Calculated properties

hexagonal InBNP (P-6m2) was studied in rev-vdW-DF2, where its density of electronic states g(E) within roughly 0.2 eV on either side of the Fermi level equals 0.866 states/eV per atom.

cubic PtCuNi (F-43m) was studied in r2SCAN+rVV10, where its density of electronic states g(E) within roughly 0.2 eV on either side of the Fermi level equals 1.060 states/eV per atom, its Fermi velocity averaged over the Fermi surface equals 2.259 10⁵ m/s, its spin polarisation near the Fermi level equals -77.84 % and its highest spin moment of any atom equals 0.803 μB.

Within PBE, tetragonal NiAl2 (I4/mmm) is found to have a density of electronic states g(E) within roughly 0.2 eV on either side of the Fermi level of 0.273 states/eV per atom and a Fermi velocity averaged over the Fermi surface of 7.669 10⁵ m/s.

Within LDA (VWN), NbCrCSi (P4/mmm) is found to have a density of electronic states g(E) within roughly 0.2 eV on either side of the Fermi level of 0.666 states/eV per atom, a Fermi velocity averaged over the Fermi surface of 3.186 10⁵ m/s, a spin polarisation near the Fermi level of 9.86 % and a highest spin moment of any atom of 1.464 μB.

Within PBEsol, orthorhombic Sn2N2S (Immm) (remark: doubtful) is found to have a density of electronic states g(E) within roughly 0.2 eV on either side of the Fermi level of 0.010 states/eV per atom.

monoclinic PtCoB2 (P2_1/m) was studied in PBEsol, where its density of electronic states g(E) within roughly 0.2 eV on either side of the Fermi level equals 0.505 states/eV per atom.

Cu2In2SnSb (P-4m2) (+4.5% biaxial strain in the (001) plane, other dimensions held) was studied in PBE, where its density of electronic states g(E) within roughly 0.2 eV on either side of the Fermi level equals 0.363 states/eV per atom.

trigonal SnNbS4 (P3m1) (at the lattice parameters of SnPtS4) was studied in r2SCAN, where its density of electronic states g(E) within roughly 0.2 eV on either side of the Fermi level equals 0.425 states/eV per atom.

Within PBE, BTaSi2 (R3m) (at 8 GPa) is found to have a density of electronic states g(E) within roughly 0.2 eV on either side of the Fermi level of 0.369 states/eV per atom and a Fermi velocity averaged over the Fermi surface of 5.890 10⁵ m/s.

Within PBE, orthorhombic TaMoIrCo5 (Amm2) (biaxially strained by +3% in the (001) plane, cell otherwise fixed) is found to have a density of electronic states g(E) within roughly 0.2 eV on either side of the Fermi level of 0.811 states/eV per atom, a spin polarisation near the Fermi level of -8.93 %, a highest spin moment of any atom of 0.878 μB, a strain-induced change in total energy of 37.30 meV per atom and an average in-plane stress (σ_xx + σ_yy)/2 (tensile > 0) of 15.27 GPa.

Within r2SCAN, monoclinic ordered Zr0.5Ti0.5Ni (Pm) is found to have a density of electronic states g(E) within roughly 0.2 eV on either side of the Fermi level of 0.611 states/eV per atom and a Fermi velocity averaged over the Fermi surface of 2.718 10⁵ m/s.

orthorhombic TiCoNi2Al2 (Amm2) (uniaxial strain ε = +0.8% along [010]) was studied in PBEsol, where its density of electronic states g(E) within roughly 0.2 eV on either side of the Fermi level equals 0.653 states/eV per atom, its strain-induced change in total energy equals 0.504 meV per atom and its σ (uniaxial, tension positive) equals 1.569 GPa.

Within WC, monoclinic HfRu2NiSi4 (Pm) (uniaxial strain ε = +1% along [001]) is found to have a density of electronic states g(E) within roughly 0.2 eV on either side of the Fermi level of 0.336 states/eV per atom.

Within PBE, C15 ScAl2 is found to have a density of electronic states g(E) within roughly 0.2 eV on either side of the Fermi level of 0.607 states/eV per atom.

orthorhombic PbSiGe2 (Pmm2) (uniaxial strain ε = +0.8% along [100]) was studied in PBE, where its density of electronic states g(E) within roughly 0.2 eV on either side of the Fermi level equals 0.089 states/eV per atom, its strain-induced change in total energy equals 0.395 meV per atom and its σ (uniaxial, tension positive) equals 0.581 GPa.

Within PBE, hexagonal TiNbAlC (P-6m2) (uniaxial strain ε = +2% along [0001]) is found to have a density of electronic states g(E) within roughly 0.2 eV on either side of the Fermi level of 0.340 states/eV per atom.

C15 TaV2 (Fd-3m) (uniaxial strain ε = -1.6% along [111]) was studied in PBEsol, where its density of electronic states g(E) within roughly 0.2 eV on either side of the Fermi level equals 1.263 states/eV per atom, its strain-induced change in total energy equals 0.948 meV per atom and its σ (uniaxial, tension positive) equals -1.722 GPa.

tetragonal ordered Zr0.5Ti0.5N (P4/mmm) (under biaxial strain of -1.6% in the (001) plane) was studied in PBE, where its density of electronic states g(E) within roughly 0.2 eV on either side of the Fermi level equals 0.414 states/eV per atom, its Fermi velocity averaged over the Fermi surface equals 7.303 10⁵ m/s, its strain-induced change in total energy equals 11.67 meV per atom and its average in-plane stress (σ_xx + σ_yy)/2 (tensile > 0) equals -10.97 GPa.

Within revPBE, cubic Cu (Fm-3m) is found to have a density of electronic states g(E) within roughly 0.2 eV on either side of the Fermi level of 0.309 states/eV per atom, a Fermi velocity averaged over the Fermi surface of 10.84 10⁵ m/s, a G_VRH of 47.54 GPa, an aggregate Young's modulus Y (VRH) of 126.8 GPa, a C11 of 159.8 GPa and a C12 of 110.3 GPa. As measured, it has a shear modulus of 48.3 GPa (293 K, isotropic aggregate), a Young's modulus of 120 GPa (hard drawn), a C11 of 168 GPa (fcc, single crystal, 298 K) and a C12 of 121.4 GPa (A1, single crystal, 298 K, adiabatic).

PdNi3Ge2Si2 (Pm) (-3% uniaxial strain along [100], other dimensions held) was studied in PBEsol, where its density of electronic states g(E) within roughly 0.2 eV on either side of the Fermi level equals 0.303 states/eV per atom.

Cu3In4 (I4/mmm) (-1.5% biaxial strain in the (100) plane) was studied in PBEsol, where its density of electronic states g(E) within roughly 0.2 eV on either side of the Fermi level equals 0.347 states/eV per atom, its strain-induced change in total energy equals 0.809 meV per atom and its average in-plane stress (σ_xx + σ_yy)/2 (tensile > 0) equals -0.664 GPa.

trigonal HfMoN2 (P-3m1) was studied in PW91 (remark: doubtful), where its density of electronic states g(E) within roughly 0.2 eV on either side of the Fermi level equals 0.284 states/eV per atom.

trigonal Ag2F (P-3m1) was studied in PW91, where its density of electronic states g(E) within roughly 0.2 eV on either side of the Fermi level equals 0.116 states/eV per atom.

Within revPBE, hexagonal Ni2Ag2CdGe (P-6m2) is found to have a density of electronic states g(E) within roughly 0.2 eV on either side of the Fermi level of 0.538 states/eV per atom.

SnGe5 (P3m1) was studied in r2SCAN+SOC, where its density of electronic states g(E) within roughly 0.2 eV on either side of the Fermi level equals 0.034 states/eV per atom.

Within r2SCAN, trigonal MnCoNi (P3m1) (under biaxial strain of -1.5% in the (0001) plane) is found to have a density of electronic states g(E) within roughly 0.2 eV on either side of the Fermi level of 1.165 states/eV per atom, a Fermi velocity averaged over the Fermi surface of 2.549 10⁵ m/s, a spin polarisation near the Fermi level of -21.50 % and a highest spin moment of any atom of 2.313 μB.

Within r2SCAN, PdPtTe2 (P-3m1) (at 4 GPa) is found to have a density of electronic states g(E) within roughly 0.2 eV on either side of the Fermi level of 0.470 states/eV per atom.

hexagonal RuCu3 (P-6m2) (at the lattice parameters of NiCu3) was studied in optB88-vdW, where its density of electronic states g(E) within roughly 0.2 eV on either side of the Fermi level equals 0.679 states/eV per atom and its Fermi velocity averaged over the Fermi surface equals 5.028 10⁵ m/s.

A nanosheet of FeSe was studied in PW91+SOC (remark: doubtful), where its density of electronic states g(E) within roughly 0.2 eV on either side of the Fermi level equals 0.699 states/eV per atom.

Within r2SCAN+rVV10, monoclinic HfTa2NbC4 (Cm) is found to have a density of electronic states g(E) within roughly 0.2 eV on either side of the Fermi level of 0.289 states/eV per atom.

tetragonal Fe2Co4GePb (P4/mmm) was studied in PW91, where its density of electronic states g(E) within roughly 0.2 eV on either side of the Fermi level equals 0.737 states/eV per atom, its spin polarisation near the Fermi level equals -35.59 % and its highest spin moment of any atom equals 2.669 μB.

Within PBE, CoCuAl2 (P4/mmm) (-1.5% uniaxial strain along [001]) is found to have a density of electronic states g(E) within roughly 0.2 eV on either side of the Fermi level of 0.371 states/eV per atom, a Fermi velocity averaged over the Fermi surface of 5.803 10⁵ m/s, a spin polarisation near the Fermi level of -0.23 %, a highest spin moment of any atom of 0.517 μB, a strain-induced change in total energy of 0.683 meV per atom and a σ (uniaxial, tension positive) of -1.062 GPa.